Simulation summary

amorphous ternary oxide containing indium and zinc in a mole ratio of 2 to 1, In atom (bonded to 5 O and 1 H; to 6 O without the defect; 2.02 Å from the defect) at an O vacancy holding one H (charge +1; as H on metal; the missing O was bonded to 3 In; nearest metals In at 2.0 Å, In at 2.3 Å, In at 3.4 Å, In at 3.6 Å and In at 3.8 Å) by r²SCAN (remark: not checked against measurements; a learned potential made the glass; without the cell's charged background, about 0.2 eV higher per unit of positive charge; with the core hole its sign may differ) → In 1s binding energy shift without final-state effects, relative to the In average in the defect-free film -0.01 eV, In 1s binding energy shift in the initial-state approximation, relative to the same atom without the defect 0.30 eV
Pt in place of one N atom 2.4 Å below the N-terminated ε-TaN(10-11) surface by rev-vdW-DF2 (remark: metastable, as a structure with a displaced host atom lies over 1 eV lower) → signed vertical distance of Pt above the clean slab's top atoms -2.01 Å, off-centre displacement of the platinum atom 0.59 Å, shortest d(Pt–N) 2.30 Å, shortest d(Pt–Ta) 2.35 Å, atoms-in-molecules (AIM) charge of platinum -1.27 e, largest host-lattice atomic displacement u_max 0.66 Å
wurtzite-structure AlN containing 4.17 at.% zinc and 4.17 at.% germanium relative to total cations, 0 GPa, one Al44Zn2Ge2N48 quasirandom supercell, spatially uniform +P to −P switching through P6_3/mmc by HSE06 on r2SCAN+rVV10 geometries (remark: not checked against measurements) → ferroelectric switching energy barrier 252.9 meV per formula unit
amorphous ternary oxide containing gallium and zinc in a mole ratio of 1 to 5, O atom (of a hydroxyl; neighbours Zn at 2.02 Å (which has 4 O), Zn at 2.06 Å (5 O), Zn at 2.06 Å (4 O); H at 0.975 Å; 0.97 Å from the defect) at interstitial H (charge +1; as a hydroxyl; nearest metals Zn at 2.4 Å, Zn at 2.4 Å, Zn at 2.5 Å, Zn at 2.6 Å and Zn at 2.8 Å) by r²SCAN (remark: not checked against measurements; a learned potential made the glass; includes a lasting rearrangement of the glass; without the cell's charged background, about 0.2 eV higher per unit of positive charge; with the core hole its sign may differ) → O 1s binding energy shift without final-state effects, relative to the O average in the defect-free film 0.94 eV, O 1s binding energy shift in the initial-state approximation, relative to the same atom without the defect 0.69 eV
pristine Pd(111), O atom (in C5O5W; bonded to C; O-C 1.16 Å; one of 4 alike) of reacted W(CO)6 (split into C5O5W (on Pd) and CO (on Pd)), coverage 0.95 × 10¹⁴ cm⁻² by PBEsol ΔSCF on r2SCAN+rVV10 geometries (remark: its lab check passed, but had no case like this; other products may be lower) → E_B(O 1s) (E_F = 0, calibrated to one experimental line) 531.25 eV
fluorinated monoclinic HfO2(-111), with 18.3 F per nm², reaction Hf(CH3COO)3* + F* + CH3COOH(g) → Hf(CH3COO)4* + HF(g) at a top Hf atom (originally bonded to 6 F; already out on the surface, 6.3 Å from its lattice site), in a rebuilt form of the surface, 1.31 nm² cell by RPBE//r2SCAN+rVV10 (remark: not checked against measurements; crowded by its periodic images; includes a rearrangement of the surface; the surface has many rebuilt forms, and lower ones may exist; the surface is metastable, as it has a lower form) → ΔE_uptake of the ligand 0.69 eV
amorphous phase of In-Ga-Zn-O with 3:1:1 cation stoichiometry, O atom (bonded to 2 In and 3 Zn; to 1 In and 3 Zn without the defect; 3.87 Å from the defect) at an O vacancy holding two H (charge +2; as one H on metal and a hydroxyl; the missing O was bonded to 1 In and 2 Ga; nearest metals Ga at 1.9 Å, Ga at 2.2 Å, In at 2.8 Å, In at 3.4 Å and In at 3.5 Å) by r²SCAN (remark: such values missed their lab check; a learned potential made the glass) → ¹⁷O quadrupolar coupling constant C_Q 3.03 MHz, quadrupolar asymmetry 0.19
cubic nickel disilicide (NiSi2) [Fm-3m, #225], gold diffusing by the vacancy mechanism, substitutional on the Si site, paired with V_Si by RPBE on r2SCAN geometries (remark: not checked against measurements; activation energies built on it missed their lab check) → barrier to long-range 3D migration 1.10 eV, maximum saddle-point energy of the dopant-moving jumps, with the lowest dopant–vacancy pair as zero 1.07 eV
Zn on Si's site near the interface of amorphous SiO2 on amorphous InGaZnO4, 2.1 Å into the amorphous SiO2 from interface 2, at a site bonded to 4 O, Fermi level at the VBM of amorphous InGaZnO4, against hcp Zn and Si by HSE06 (remark: one site in one model; includes a wider rearrangement of the stack; not converged with the cell's size; a hybrid's energy for a metal is a doubtful reference; not checked against measurements) → formation energy for a defect charge of +1 7.98 eV, formation energy for a defect charge of 0 7.18 eV, formation energy for a defect charge of -1 9.08 eV, formation energy for a defect charge of -2 10.92 eV
hydroxylated α-Al2O3(0001) with a bridging OH density of 15.3 nm⁻², band of the antisymmetric deformation of CH3 bonded to Al (4 modes per cell) at the reacting site after the step O-SiMe3* + AlMe3 → O-AlMe2* + SiMe4 (earlier: SiMe3(NMe2) binds at O-H and loses NMe2 as HNMe2), cell area 1.4 nm² by rev-vdW-DF2 (remark: not checked against measurements; the product may have lower forms) → I_IR per cell (E ⊥ surface) 4.4 km/mol
hydroxyl-covered MgO(111) with a starting bridging OH coverage of 13.1 nm⁻², after HCl adsorption to 6.6 nm⁻², 0.92 nm² surface cell by r2SCAN+rVV10 (remark: a rebuilt layer, which a real surface needn't reach) → highest occupied energy level in the top half of the slab with respect to vacuum -7.58 eV
gaseous PbI3, name: lead triiodide by G0W0@ωB97X-D3(BJ)//ωB97X-D3(BJ) (remark: not checked against measurements) → vertical ionization energy from occupied level 7 (counted from the HOMO, degenerate levels as one) 11.6 eV, vertical ionization energy from occupied level 8 (counted from the HOMO, degenerate levels as one) 16.1 eV, vertical ionization energy from occupied level 9 (counted from the HOMO, degenerate levels as one) 16.5 eV, vertical ionization energy from occupied level 10 (counted from the HOMO, degenerate levels as one) 20.9 eV, vertical ionization energy from occupied level 11 (counted from the HOMO, degenerate levels as one) 21.7 eV
α-cristobalite SiO2(101) with 4.9 single silanols per nm², band of the Ru-O stretch of OH bonded to Ru (one mode per cell) at the reacting site after the step O-Ru(C5H5)* + H2O → O-Ru(OH)* + CpH (earlier: RuCp2 binds at O-H and loses Cp as CpH), 1.6 nm² cell by r2SCAN+rVV10 (remark: not checked against measurements; the product may have lower forms; less sure, as it couples to atoms that were held) → I_IR per cell (E ⊥ surface) 33 km/mol
bare Cu(110) surface, band of the Mo-O stretch of O bonded to two Cu and Mo (one mode per cell) at the reacting site after the step MoO2Cl2 → MoO2Cl* + Cl*, cell area 1.1 nm² by r2SCAN+rVV10 (remark: the product may have lower forms) → average length of the stretching bonds 1.810 Å, longitudinal interatomic force constant (Cartesian IFC) of the bond 24.5 eV/Å²
diffusion of the O interstitial or interstitialcy along the Σ5 (210)[001] symmetric tilt grain boundary in rock-salt TiN by RPBE (remark: not checked against measurements) → segregation energy referenced to the identical defect in bulk TiN (negative values favor segregation) -5.00 eV
MgZn7Se8 [F-43m], Cr on Mg's site, an ordered alloy by HSE06 (remark: this method missed its lab check on levels) → E_ZPL (electron capture, initial charge +1) 1.92 eV, lattice reorganization energy λ (e⁻ capture, initial q = +1) 0.33 eV, average phonon energy ⟨ħω⟩ for electron trapping at a defect of charge +1 25 meV, lower bound on the Huang–Rhys factor S for electron capture in charge state +1 13.5, classical energy barrier to non-radiative electron capture by the defect in charge state +1 1.89 eV, emission maximum assuming radiative electron capture by a center of charge +1 1.59 eV
interstitial Ga near the interface of amorphous HfO2 on amorphous InGaZn4O7, 0.1 Å into the amorphous HfO2 from interface 2, bonded to 5 O at charge +3, bonded to 5 O at charge +1 by HSE06 (remark: one site in one model; a metastable level; this method missed its lab check) → (+2/+1) charge transition level above the a-InGaZn4O7 VBM 2.11 eV, separation between the amorphous InGaZn4O7 conduction-band edge and the +2/+1 trap level, E_C − E_t 0.37 eV, (+2/+1) charge transition level above the a-HfO2 VBM 2.12 eV, separation between the amorphous HfO2 conduction-band edge and the +2/+1 trap level, E_C − E_t 3.43 eV
beta-gallium oxide [C2/m, #12], chlorine replacing oxygen adjacent to magnesium replacing gallium (ClO–MgGa), charge +1, spin 1/2, on the O site with 3 Ga at a mean 1.91 Å and the Ga site with 6 O at a mean 2.00 Å, about C1 symmetry, nucleus: Cl with 2 Ga at 2.24 to 2.40 Å and 1 Mg at 2.40 Å, part of the defect, 3.14 Å from the atom with the most spin by HSE06 → quadrupolar coupling constant C_Q of chlorine-35 -19.1 MHz, η_EFG 0.56, ∫(ρ↑ − ρ↓) dV over the atom's Voronoi cell -0.001 electrons
IrH(PF3)4* → Ir(PF3)4* + H* on Ir(111) precovered with 1.9 PF3/nm², surface cell area 1.61 nm² by rev-vdW-DF2 (remark: this method missed its lab check on clean surfaces' barriers; an adsorbed state may be short-lived; only a state on top of the layer, and a chemisorbed one may have been missed; no saddle, as the path falls straight to the products; further bonds break past the saddle) → E_a along the proposed path (from the adsorbed reactant) 0.21 eV
wurtzite GaN [P63mc], S on N's site next to interstitial H, in its lowest form at each charge by r²SCAN (remark: the pair may not be bound; not checked against measurements) → lowest eigenvalue of the elastic dipole tensor in charge state +2, with the Fermi level at the VBM (positive for lattice expansion) 18.4 eV, intermediate principal value of the elastic dipole tensor (positive = expansive) for charge state +2, Fermi level at the VBM 21.7 eV, largest principal value of the elastic dipole tensor in charge state +2 with the Fermi level at the VBM (positive for lattice expansion) 25.3 eV
unfunctionalized NiAl(110), ordered monolayer of the phosphonic acid C11H26NO3P (R-PO(OH)2 → RPO3H* + ½ H2, R = 11-aminoundecyl) by rev-vdW-DF2 (remark: this kind of calculation missed its lab check) → most favorable packing density by energy per molecule (3.46 or 4.33) 4.33 molecules/nm²
cubic magnesium aluminate (MgAl2O4) [Fd-3m, #227], cleavage along the (111) plane, spinel, separation between atomic planes spaced 0.58 Å, one face terminated by Mg, the other by Al by r²SCAN → bonds cut per unit area of the cleavage plane 17.7 per nm², longitudinal elastic constant normal to the plane 412 GPa
Cu_6/InP(110) (clean surface), lowest-energy structure found, unreacted with the surface by r2SCAN+rVV10 (remark: this method missed its lab check; may include a change of the surface itself; an atom lies within the surface; includes a change of depth between the clusters; rests on an intact structure that is metastable against reacting with the surface; the flat form isn't level) → energy to split into supported clusters of 4 and 2 atoms 0.20 eV, energy to split into supported clusters of 3 and 3 atoms 0.78 eV
the aqueous cleavage of the Zr-N bond of Zr(OH)3-NHZr(OH)3 (a cluster model of the oxidised surface of a nitride of Zr) by HF with H3O⁺, 3 further explicit waters, etchant at 1 mol/L, its parts already together, a path on which the metal first binds the new group by LC-ωPBE-D3(BJ)/SMD//B3LYP-D4 (remark: this method missed its lab check; includes the metal's uptake of water; the metal may hold too few waters; forms with a further bridge, which can be much lower, were left out) → reactant-complex free energy at 25 °C, referenced to the free reactants -203.8 kJ/mol, ΔG(TS2, Zr–N cleavage + 2 H transfers) vs. separated reactants at 25 °C -185.6 kJ/mol, ΔG of the product complex vs. separated reactants (25 °C) -317.7 kJ/mol
intact Al–O bond near the interface of amorphous Al2O3 on a SnO(001) substrate, 0.4 Å into the amorphous Al2O3 from interface 1, total charge 0, reaction: Al-O + HF → Al-F + H-O by HISS (remark: one path at one site in one model; the bonds that change differ from those named; an end point may not be fully relaxed; may include a change elsewhere in the stack; more than one step, with one saddle converged; HSE06 and r2SCAN have different tops; not checked against measurements) → transition-state energy relative to the isolated neutral site and gas-phase HF 0.39 eV
amorphous Ga-Zn oxide (Ga:Zn = 2:1), O atom (bonded to 3 Ga; to 2 Ga and 1 Zn without the defect; 1.87 Å from the defect) at an O vacancy (charge +2; the missing O was bonded to 2 Ga and 1 Zn; nearest metals Ga at 2.0 Å, Ga at 2.3 Å, Zn at 2.5 Å, Ga at 3.1 Å and Ga at 3.4 Å) by HSE06 on r2SCAN geometries (remark: such values missed their lab check; a learned potential made the glass; includes a lasting rearrangement of the glass) → ¹⁷O quadrupolar coupling constant C_Q 6.08 MHz
InGaZnO4 with an amorphous structure, H on metal at an O vacancy holding one H (charge -1; with two electrons trapped on metals) by HSE06 on r2SCAN geometries (remark: such values missed their lab check, which had only other elements; a learned potential made the glass; most sites may ionize in a larger cell; some sites aren't minima in HSE06; some sites include a lasting rearrangement of the glass; most sites are probably less stable than at charge +1) → average absolute quadrupolar coupling constant C_Q of H-2, 9 sites bonded to 2 In 0.064 MHz, mean magnitude of the nuclear quadrupole coupling constant C_Q of ²H over the 7 sites bonded to 1 In and 1 Ga 0.075 MHz, mean magnitude of the nuclear quadrupole coupling constant C_Q of ²H over the 13 sites bonded to 1 In and 1 Zn 0.059 MHz, average absolute quadrupolar coupling constant C_Q of H-2, 7 sites bonded to 2 Zn 0.070 MHz
rutile germanium dioxide, nitrogen replacing oxygen (NO), net magnetization 1 μB (q = +2), 0 μB (q = +1), metastable geometry for q = +2 by HSE06 (remark: one charge is never the lowest (negative U)) → mass-weighted displacement ΔQ between charge states +2 and +1 3.08 amu^½ Å, peak atomic displacement for the +2/+1 charge-state pair 0.38 Å
diamond cubic Si [Fd-3m], S on Si's site next to interstitial H, charge 0, spin 1/2, about C3v symmetry, nucleus: Si with 4 Si at 2.36 to 2.37 Å, 5.91 Å from the atom with the most spin, mean of 6 alike by r2SCAN on HSE06 geometries (remark: the cell is far too small for this state; the isotropic part lacks core polarization) → Si-29 contact hyperfine constant -15.2 MHz, axial component b of the ²⁹Si hyperfine tensor (A∥ = a + 2b) -0.62 MHz
free-standing (001) slab of monoclinic (P21/c) ZrO2 with 6 cation layers, 2×1 cell, bare, doped with 1 N for O and 1 F for O per 54 Å² cell, dopants in the second cation layer by PBEsol on r2SCAN+rVV10 geometries (remark: not checked against measurements) → ΔE_sol for host + HF + NH3 → N-doped host + H2O 1.634 eV per N, doping-induced change in the vacuum level difference (dopant-side surface minus opposite surface) -0.01 eV
gas-phase dissociative ionization e⁻ + W(CO)4(NCMe) → W(CO)4⁺ + MeCN + 2 e⁻, NCMe: acetonitrile by PBE0-D3(BJ)//ωB97X-D3(BJ) (remark: not checked against measurements) → 0 K thermochemical limit for the reaction 9.91 eV
cubic Ir-Al compound IrAl [Pm-3m, #221], He bound to the Ir vacancy, He with 8 Al and 6 Ir neighbors, including vacancy formation, chemical potentials from gaseous He and pure Ir by PBEsol on rescaled r2SCAN geometries (remark: not checked against measurements; the real crystal is probably full of vacancies, unlike this ideal one) → solution energy E_sol excluding zero-point energy 2.08 eV, impurity solution energy after r2SCAN zero-point correction 2.18 eV